Formula & Space group & Functional & Remark & net spin moment [Bohr magnetons per atom] \\
\hline
Na4Ni5O10 & C2/m & r²SCAN+U & the magnetic order is undecided & 0.00 \\
SrMgAl & #44 & DFT (r2SCAN) & - & 0.00 \\
Li5Fe3S7 & #146 & r²SCAN+rVV10 & - & 0.00 \\
CoAsS3 & #62 & r²SCAN+rVV10 & - & 0.00 \\
Cs2Be3TeSe3 & #9 & HSEsol & - & 0.00 \\
Eu4Be3Si5 & #187 & DFT (r2SCAN) & - & 2.39 \\
Y2MnCrO6 & #14 & DFT (r2SCAN) & the magnetic order is undecided & 0.00 \\
LiAs2O3Cl & #8 & r²SCAN+rVV10 & - & 0.00 \\